Within HSE06, HfThSi2O8(100) (space group No. 119) (10.3 Å thick) is found to have a valence band maximum below the vacuum level of 8.06 eV.